1. Fe(110) on rhombohedral perovskite-structured LaAlO3(11−20): r2SCAN+rVV10 with HSE06 band edges Schottky barrier to the conduction band 1.33 eV
2. P-4m2 AlGaAs2(001) [zincblende (100)] on F-43m CuBr(100), fit 2: HSE06 (remark: not checked against measurements) valence band offset E_v(film) − E_v(substrate) -0.13 eV, conduction band offset E_c(film) − E_c(substrate) -0.55 eV
3. CdSnAs2(100) [I-42d]/ZnTe(100) [F-43m], lattice match 2: r2SCAN+rVV10 ideal work of adhesion 1.25 J/m2, shortest cross-interface distance d_min 2.42 angstrom, interface dipole Δ -0.22 eV
4. GaSb(110) [F-43m]/KI(110) [Fm-3m]: r2SCAN+rVV10 ideal work of separation (W_sep) 0.20 J/m2, shortest film–substrate distance 2.76 angstrom, interface dipole Δ 0.92 eV
5. junction between InGaP (In content 31.25%) and AlPSb (Sb content 43.75%) on GaAs(001): HSE06 with spin–orbit coupling conduction band offset E_c(second layer) − E_c(first layer) -0.277 eV, valence band offset E_v(first layer) − E_v(second layer) -0.449 eV, calculated band gap E_g of the first layer 1.960 eV, calculated band gap E_g of the second layer 1.234 eV
6. PdCoO2(01-12) [R-3m]/Gd2O3(110) [Ia-3]: r2SCAN+rVV10 shortest film–substrate distance 1.90 angstrom, interface dipole Δ 1.55 eV
7. largely disordered Y3Ir/a-Al2O3 interface, with 2 O/nm² at the interface: r2SCAN (remark: a learned potential made the glass) vacuum work function of the separated metal slab 3.044 eV, work of separation W_sep without relaxation 3.102 J/m2
8. ZrPt3/AlGaN2(000-1) Schottky contact: r2SCAN with HSE06 band edges (remark: this method failed its lab check) Schottky barrier to the conduction band 2.41 eV, Schottky barrier to the valence band 1.77 eV